DFT results

Task: estimate the r2SCAN result for C49 hafnium digermanide (face: (0 1 0), rich: Ge).
Answer: minimum surface energy among (010) terminations at the Ge-rich end of the chemical potential range 1.06 J/m^2 and work function of the most stable (010) termination in the Ge-rich limit 5.16 eV